{"compound": "SnAg2Se3", "space_group": "Imm2, no. 44", "system": "chromium-for-tin substitution (Cr_{Sn})", "method": "r2SCAN+rVV10 with HSE06 band edges", "number of unpaired spins in charge state 0": 2}
{"compound": "wollastonite (CaSiO3)", "space_group": "P-1, no. 2", "system": "missing oxygen atom (v_{O}), Wyckoff position 2i (0.24, 0.63, 0.52)", "method": "r2SCAN with HSE06 band edges", "number of unpaired spins in charge state +2": 0.00, "number of unpaired spins in charge state 0": 0.00, "number of unpaired spins in charge state -1": 1}
{"compound": "WZnO3F2", "space_group": "Cmcm, no. 63", "system": "vanadium-for-zinc substitution", "method": "r2SCAN with HSE06 band edges", "remark": "further charges may be stable", "number of unpaired spins in charge state +3": 0.00, "number of unpaired spins in charge state +2": 1, "number of unpaired spins in charge state +1": 2, "number of unpaired spins in charge state 0": 3}
{"compound": "ordered Ga0.125Al0.875N", "space_group": "Cm, no. 8", "system": "magnesium-for-gallium substitution (Mg_{Ga})", "method": "r2SCAN with HSE06 band edges", "remark": "further charges may be stable", "number of unpaired spins in charge state 0": 1, "number of unpaired spins in charge state -1": 0.00}
{"compound": "ZnSiAsP", "space_group": "Cc, no. 9", "system": "niobium-for-silicon substitution (Nb_{Si})", "method": "r2SCAN with HSE06 band edges", "number of unpaired spins in charge state +1": 0.00, "number of unpaired spins in charge state 0": 1, "number of unpaired spins in charge state -1": 2}
{"compound": "2H-InCuO2", "space_group": "P63/mmc, no. 194", "system": "carbon-for-oxygen substitution (C_{O})", "method": "r2SCAN with HSE06 band edges", "number of unpaired spins in charge state 0": 2, "number of unpaired spins in charge state -1": 1}
{"compound": "rhombohedral GeTe", "system": "interstitial silicon (Si_{i})", "method": "r2SCAN+rVV10 with HSE06 band edges", "remark": "further charges may be stable", "number of unpaired spins in charge state +4": 0.00, "number of unpaired spins in charge state +1": 1, "number of unpaired spins in charge state 0": 2}
{"compound": "fresnoite (TiBa2Si2O8)", "system": "missing oxygen atom (v_{O}), position 2a, x/a = 0, y/b = 0, z/c = 0.78", "method": "r2SCAN with HSE06 band edges", "remark": "further charges may be stable", "number of unpaired spins in charge state +2": 0.00, "number of unpaired spins in charge state +1": 1, "number of unpaired spins in charge state 0": 0.00}